Simulation summary

According to DFT (r2SCAN), the (01-15) AlCoMo4Ti2 surface [R-3m] has a work function of 4.34 eV.
According to DFT (r2SCAN), the (1 0 3) C2HfTa2 surface [Immm] has a work function of 3.88 eV.